Simulation summary

[r²SCAN+rVV10] PSG with a 1:8 P:Si atomic ratio (modeled as Si32P4O74), reaction P=O + HF → P(F)-OH of one molecule with one P=O bond, at one 1.45 Å bond picked for a low product, with the attacked P bonded to 4 O, and the double bond's O to 1 P, with the molecule beside it, before it reacts (remark: the glass is a bond-switching model): distance from the attacked P to the double bond's O = 1.47 Å, distance from the attacked P to the molecule's F = 3.29 Å, distance from the molecule's F to the transferred H = 0.98 Å, distance from the double bond's O to the transferred H = 1.49 Å